First-principles data

Zn diffusion along the Σ9 (221)[1-10] symmetric tilt grain boundary in fcc Cu | PBEsol (remark: the same calculation in r2SCAN missed its lab check) | energy of the segregated solute minus that at its most stable site in bulk Cu -0.06 eV